{"formula": "Sc₂BiS", "sg": "R3̄m", "case": "Cl_S, sublattice concentration 1/7", "xc": "r²SCAN", "substitution energy [eV]": 1.34}